formula & case & theory & remark & barrier to long-range migration in 3D [eV] \\
\hline
BN & Ag migration by the interstitial mechanism, zinc-blende, charge +1 & DFT (r2SCAN) & this method missed its lab check & 1.63 \\